Calculations on an O vacancy holding one H (charge 0; as H on metal; the missing O was bonded to 3 In and 1 Zn; nearest metals Zn at 2.1 Å, In at 2.1 Å, In at 2.2 Å, In at 2.4 Å and In at 3.4 Å) in a-InZnO (In:Zn = 5:1) with r²SCAN (remark: not checked against measurements; a learned potential made the glass; it may ionize in a larger cell; this form is never the stable one in HSE06) yield a second-moment width √M2 of the full In, Ga and H ESR hyperfine envelope of 427.3 mT, a standard deviation of the full EPR spectrum due to In, Ga and H hyperfine splittings excluding the largest-contributing nucleus of 13.7 mT and an effective fraction of the ~170-atom cell over which the spin is delocalised (participation ratio) of 0.038.

Calculations on an O vacancy (charge +1; the missing O was bonded to 1 Ga and 3 Zn; nearest metals Zn at 1.4 Å, Zn at 2.1 Å, Zn at 2.2 Å, Ga at 2.3 Å and Zn at 3.4 Å) in a-GaZnO (Ga:Zn = 1:5) with HSE06 on r2SCAN geometries (remark: not checked against measurements; a learned potential made the glass; this form is never the stable one in HSE06) yield a second-moment width √M2 of the full In, Ga and H ESR hyperfine envelope of 2.7 mT, a standard deviation of the full EPR spectrum due to In, Ga and H hyperfine splittings excluding the largest-contributing nucleus of 2.2 mT and an effective fraction of the ~150-atom cell over which the spin is delocalised (participation ratio) of 0.054.

Calculations on an O vacancy (charge +1; the missing O was bonded to 2 Ga and 1 Zn; nearest metals Ga at 1.9 Å, Zn at 2.6 Å, Ga at 2.9 Å, Zn at 3.1 Å and Zn at 3.2 Å) in amorphous In-Ga-Zn oxide (In:Ga:Zn = 1:1:2) with r²SCAN (remark: not checked against measurements; a learned potential made the glass; this form is never the stable one in HSE06) yield a second-moment width √M2 of the full In, Ga and H ESR hyperfine envelope of 81.2 mT, a standard deviation of the full EPR spectrum due to In, Ga and H hyperfine splittings excluding the largest-contributing nucleus of 7.5 mT and an effective fraction of the ~160-atom cell over which the spin is delocalised (participation ratio) of 0.031.

Calculations on an O vacancy holding two H (charge +1; as two H on metals; the missing O was bonded to 4 Zn; nearest metals Zn at 1.8 Å, Zn at 1.9 Å, Zn at 2.3 Å, Zn at 2.4 Å and Zn at 3.1 Å) in a-InZnO (In:Zn = 1:5) with HSE06 on r2SCAN geometries (remark: not checked against measurements; a learned potential made the glass; the structure isn't a minimum in HSE06; this form is never the stable one in HSE06) yield a second-moment width √M2 of the full In, Ga and H ESR hyperfine envelope of 12.4 mT, a standard deviation of the full EPR spectrum due to In, Ga and H hyperfine splittings excluding the largest-contributing nucleus of 5.4 mT and an effective fraction of the ~150-atom cell over which the spin is delocalised (participation ratio) of 0.057.

Calculations on an O vacancy holding one H (charge 0; as H on metal; the missing O was bonded to 2 In and 1 Ga; nearest metals Ga at 1.6 Å, In at 1.8 Å, In at 3.2 Å, Ga at 3.2 Å and Zn at 3.5 Å) in a-InGaZnO (In:Ga:Zn = 2:1:2) with r²SCAN (remark: not checked against measurements; a learned potential made the glass; this form is never the stable one in HSE06) yield a second-moment width √M2 of the full In, Ga and H ESR hyperfine envelope of 558.1 mT, a standard deviation of the full EPR spectrum due to In, Ga and H hyperfine splittings excluding the largest-contributing nucleus of 9.5 mT and an effective fraction of the ~160-atom cell over which the spin is delocalised (participation ratio) of 0.034.

Calculations on an O vacancy (charge +1; the missing O was bonded to 2 In and 2 Zn; nearest metals In at 1.9 Å, In at 2.3 Å, Zn at 2.3 Å, Zn at 2.4 Å and Zn at 3.4 Å) in amorphous In-Ga-Zn oxide (In:Ga:Zn = 1:3:2) with LAK on r2SCAN geometries (remark: not checked against measurements; a learned potential made the glass; this form is never the stable one in HSE06) yield a second-moment width √M2 of the full In, Ga and H ESR hyperfine envelope of 378.6 mT, a standard deviation of the full EPR spectrum due to In, Ga and H hyperfine splittings excluding the largest-contributing nucleus of 44.4 mT and an effective fraction of the ~170-atom cell over which the spin is delocalised (participation ratio) of 0.049.

Calculations on an O vacancy holding one H (charge 0; as H on metal; the missing O was bonded to 3 Ga; nearest metals Ga at 1.8 Å, Ga at 1.9 Å, Ga at 2.3 Å, Zn at 3.1 Å and Zn at 3.2 Å) in a-GaZnO (Ga:Zn = 1:1) with r²SCAN (remark: not checked against measurements; a learned potential made the glass; this form is never the stable one in HSE06) yield a second-moment width √M2 of the full In, Ga and H ESR hyperfine envelope of 69.2 mT, a standard deviation of the full EPR spectrum due to In, Ga and H hyperfine splittings excluding the largest-contributing nucleus of 26.8 mT and an effective fraction of the ~160-atom cell over which the spin is delocalised (participation ratio) of 0.043.

With LAK on r2SCAN geometries, we obtain for an O vacancy holding one H (charge 0; as H on metal; the missing O was bonded to 2 In, 1 Ga and 1 Zn; nearest metals Ga at 1.8 Å, Zn at 1.8 Å, In at 2.3 Å, In at 3.5 Å and In at 3.6 Å) in amorphous InGaZnO4 (cooled at 270 K/ps) (remark: not checked against measurements; a learned potential made the glass; this form is never the stable one in HSE06) a second-moment width √M2 of the full In, Ga and H ESR hyperfine envelope of 491.0 mT, a standard deviation of the full EPR spectrum due to In, Ga and H hyperfine splittings excluding the largest-contributing nucleus of 23.5 mT and an effective fraction of the ~170-atom cell over which the spin is delocalised (participation ratio) of 0.035.

With HSE06 on r2SCAN geometries, we obtain for interstitial H (charge 0; as H on metal; nearest metals Ga at 1.8 Å, Ga at 2.3 Å, Ga at 2.7 Å, Ga at 3.0 Å and Ga at 3.0 Å) in amorphous Ga2O3 (remark: not checked against measurements; a learned potential made the glass; this form is never the stable one in HSE06) a second-moment width √M2 of the full In, Ga and H ESR hyperfine envelope of 16.6 mT, a standard deviation of the full EPR spectrum due to In, Ga and H hyperfine splittings excluding the largest-contributing nucleus of 4.9 mT and an effective fraction of the ~180-atom cell over which the spin is delocalised (participation ratio) of 0.017.

Calculations on an O vacancy (charge +1; the missing O was bonded to 1 Ga and 2 Zn; nearest metals Ga at 1.8 Å, Zn at 2.1 Å, Zn at 2.3 Å, Zn at 3.2 Å and Ga at 3.4 Å) in a-GaZnO (Ga:Zn = 1:2) with HSE06 on r2SCAN geometries (remark: not checked against measurements; a learned potential made the glass; it may ionize in a larger cell; this form is never the stable one in HSE06) yield a second-moment width √M2 of the full In, Ga and H ESR hyperfine envelope of 65.8 mT, a standard deviation of the full EPR spectrum due to In, Ga and H hyperfine splittings excluding the largest-contributing nucleus of 4.1 mT and an effective fraction of the ~160-atom cell over which the spin is delocalised (participation ratio) of 0.050.

Calculations on an O vacancy (charge +1; the missing O was bonded to 1 In, 1 Ga and 1 Zn; nearest metals Zn at 1.7 Å, Ga at 2.0 Å, In at 2.2 Å, Ga at 2.8 Å and Zn at 3.5 Å) in amorphous In-Ga-Zn oxide (In:Ga:Zn = 2:1:1) with HSE06 on r2SCAN geometries (remark: not checked against measurements; a learned potential made the glass; it may ionize in a larger cell; this form is never the stable one in HSE06) yield a second-moment width √M2 of the full In, Ga and H ESR hyperfine envelope of 61.9 mT, a standard deviation of the full EPR spectrum due to In, Ga and H hyperfine splittings excluding the largest-contributing nucleus of 11.0 mT and an effective fraction of the ~170-atom cell over which the spin is delocalised (participation ratio) of 0.050.

Calculations on an O vacancy (charge +1; the missing O was bonded to 1 In, 1 Ga and 1 Zn; nearest metals Ga at 1.7 Å, In at 2.0 Å, Zn at 2.3 Å, In at 3.2 Å and Zn at 3.4 Å) in amorphous In-Ga-Zn oxide (In:Ga:Zn = 4:2:3) with LAK on r2SCAN geometries (remark: not checked against measurements; a learned potential made the glass; this form is never the stable one in HSE06) yield a second-moment width √M2 of the full In, Ga and H ESR hyperfine envelope of 81.4 mT, a standard deviation of the full EPR spectrum due to In, Ga and H hyperfine splittings excluding the largest-contributing nucleus of 45.3 mT and an effective fraction of the ~170-atom cell over which the spin is delocalised (participation ratio) of 0.056.